* tetragonal Ra2SeF2 [I4/mmm, No. 139]: DFT-r2SCAN static dielectric constant κ 12